1. LaPd2 [P6/mmm, hexagonal]: r2SCAN+SOC ΔE_f -0.8 eV/atom
2. HfCu2In [Fm-3m, cubic]: PET-OMAD-S (machine-learned potential) ΔE_f -0.2 eV/atom